Compound, System, Functional, Energy difference E(S = 3/2) minus E(S = 5/2) [kJ/mol], Energy difference E(S = 1/2) minus E(S = 5/2) [kJ/mol]
gaseous Mn(C11H21Si2)2 (C11H21Si2 has SMILES C[Si](C)(C)c1cc[c-]([Si](C)(C)C)c1), "derived from the crystal (space group P21/c, 4 formula units per primitive cell)", r2SCAN on an unrelaxed geometry taken from a crystal, 90, 111